Computed values

With r²SCAN+rVV10, we obtain for Nb₄CuTe₂Se₆ (C2/m) a formation energy from the elements of -0.81 eV atom⁻¹.